First-principles data

Within rev-vdW-DF2, the (100) surface of tetragonal SrAg₂GaSi (space group I4mm, tetragonal) (8.9 Å film) is found to have a near-Fermi-level density of states (DOS, window half-width ≈ 0.2 eV) of 0.384 states/eV per atom.
Within DFT-HSE06, the (100) surface of tetragonal Zr₈Cu (space group I4/mmm, tetragonal) (18.9 Å film) is found to have a near-Fermi-level density of states (DOS, window half-width ≈ 0.2 eV) of 0.857 states/eV per atom.
The (100) surface of Sc5SnBi4 (space group I4/m) (9.4 Å film) was studied in vdW-DF3-opt2, where its near-Fermi-level density of states (DOS, window half-width ≈ 0.2 eV) equals 0.505 states/eV per atom.
Within DFT-PBEsol, the (001) surface of monoclinic Au₆Ag₂Zn₃ (space group C2/m, monoclinic) (10.3 Å film) (remark: doubtful: this method may have relaxed the cell to another structure than the given one) is found to have a near-Fermi-level density of states (DOS, window half-width ≈ 0.2 eV) of 0.265 states/eV per atom.
A (110) film of WIr (about 8 Å thick ({100} on the underlying cubic axes), with Ni for the outermost Ir) was studied in DFT (LDA), where its near-Fermi-level density of states (DOS, window half-width ≈ 0.2 eV) equals 0.750 states/eV per atom.
tetragonal Co₃Ga₂ (space group P4/mmm, tetragonal) was studied in DFT-HSE06 (remark: doubtful: the cells may be in different spin or electronic states, so their differences needn't come from the stated change), where its near-Fermi-level density of states (DOS, window half-width ≈ 0.2 eV) equals 0.338 states/eV per atom, its degree of spin polarisation around E_F equals -11.23 % and its largest atomic spin magnetic moment equals 2.278 μ_B.
The (010) surface of orthorhombic Ta₅Ru₆Pt (space group Immm, orthorhombic) (10.2 Å film) was studied in r2SCAN+SOC, where its near-Fermi-level density of states (DOS, window half-width ≈ 0.2 eV) equals 0.540 states/eV per atom.
Within BLYP, tetragonal Ag₄Al₃ (space group I4/mmm, tetragonal) (remark: doubtful) is found to have a near-Fermi-level density of states (DOS, window half-width ≈ 0.2 eV) of 0.314 states/eV per atom.
Within v2-sregTM, tetragonal La₄PdAg₃ (space group P4/mmm, tetragonal) is found to have a near-Fermi-level density of states (DOS, window half-width ≈ 0.2 eV) of 1.195 states/eV per atom.
Within DFT-HSE06, cubic PdNiIn₂ (space group Fm3̄m, cubic) is found to have a near-Fermi-level density of states (DOS, window half-width ≈ 0.2 eV) of 0.288 states/eV per atom and a mean Fermi velocity ⟨v_F⟩ of 12.09 10⁵ m/s.
monoclinic Ru₂Si (space group C2/m, monoclinic) was studied in DFT-PBEsol, where its near-Fermi-level density of states (DOS, window half-width ≈ 0.2 eV) equals 0.660 states/eV per atom.
Within rMS-RPBEl, tetragonal Ta₂MoGa (space group P4/mmm, tetragonal) is found to have a near-Fermi-level density of states (DOS, window half-width ≈ 0.2 eV) of 0.606 states/eV per atom and a mean Fermi velocity ⟨v_F⟩ of 3.819 10⁵ m/s.
Within HSE12, the (11-20) surface of EuPdP (space group P63/mmc) (6.2 Å film) (remark: doubtful) is found to have a near-Fermi-level density of states (DOS, window half-width ≈ 0.2 eV) of 0.300 states/eV per atom.
Within DFT-PBEsol, the (101) surface of tetragonal PtAl₄Ge (space group P4/mmm, tetragonal) (6.9 Å film) is found to have a near-Fermi-level density of states (DOS, window half-width ≈ 0.2 eV) of 0.271 states/eV per atom.
Within DFT-PBEsol, TaIr2 (space group Cmmm) is found to have a near-Fermi-level density of states (DOS, window half-width ≈ 0.2 eV) of 0.477 states/eV per atom, a Hill-averaged shear modulus G_H of 161.1 GPa, a Young's modulus (Voigt–Reuss–Hill average) of 416.3 GPa, a Poisson's ratio ν_H in the Hill approximation of 0.292, a polycrystalline longitudinal elastic wave velocity v_l of 5.134 km s⁻¹ and a polycrystalline transverse sound velocity of 2.784 km s⁻¹.
A (101̄0)-oriented slab of Nb₄V₂C₃ (about 9 Å thick ({11-20} on the underlying hexagonal axes), with Hf for the outermost Nb) was studied in DFT-r2SCAN, where its near-Fermi-level density of states (DOS, window half-width ≈ 0.2 eV) equals 0.624 states/eV per atom.
Within r2SCAN+rVV10, tetragonal Sr₂NiH₅ (space group I4mm, tetragonal) is found to have a near-Fermi-level density of states (DOS, window half-width ≈ 0.2 eV) of 0.239 states/eV per atom.
Within DFT-r2SCAN, the (101) surface of tetragonal CaCu₄Zn₄ (space group I4/m, tetragonal) (11.4 Å film) is found to have a near-Fermi-level density of states (DOS, window half-width ≈ 0.2 eV) of 0.422 states/eV per atom.
tetragonal Y₄CS₃ (space group I4/mmm, tetragonal) was studied in DFT-HSE06, where its near-Fermi-level density of states (DOS, window half-width ≈ 0.2 eV) equals 0.261 states/eV per atom.
Within r2SCAN+rVV10, the (110) surface of TiNiCuAl (space group F-43m) (8.3 Å film) is found to have a near-Fermi-level density of states (DOS, window half-width ≈ 0.2 eV) of 0.612 states/eV per atom.
tetragonal Mg₄Sc₅Al (space group P4/mmm, tetragonal) was studied in DFT-HSE06, where its near-Fermi-level density of states (DOS, window half-width ≈ 0.2 eV) equals 0.685 states/eV per atom.
Within DFT-PBEsol, the (101̄0) surface of hexagonal MgSc₂B₆ (space group P6/mmm, hexagonal) (14.0 Å film) is found to have a near-Fermi-level density of states (DOS, window half-width ≈ 0.2 eV) of 0.237 states/eV per atom.
Within DFT-PBEsol, the (100) surface of tetragonal SrNi₂Ga₂ (space group I4/mmm, tetragonal) (12.4 Å film) is found to have a near-Fermi-level density of states (DOS, window half-width ≈ 0.2 eV) of 0.639 states/eV per atom.
Within DFT-HSE06, the (110) surface of Ti5Ru3 (space group P4/mmm) (4.3 Å film) is found to have a near-Fermi-level density of states (DOS, window half-width ≈ 0.2 eV) of 0.923 states/eV per atom.